monoclinic HfO₂, tungsten-vacancy pair (WHf–VO), charge +1, spin 1/2, on the O site with 4 Hf at a mean 2.20 Å, about C1 symmetry, nucleus: Hf with 6 O at 2.03 to 2.25 Å, 3.38 Å from the atom with the most spin; PBEsol on HSE06 geometries; net spin on the atom (in its Voronoi cell): -0.001 electrons
3C-GaP, zinc-vacancy pair (ZnGa–VP), charge +1, spin 1/2, about C3v symmetry, nucleus: P with 4 Ga at 2.36 Å, 5.8 Å from the atom with the most spin, mean of 3 alike; DD-PBE0 on HSE06 geometries (remark: this charge is never the stable one); net spin on the atom (in its Voronoi cell): 0.008 electrons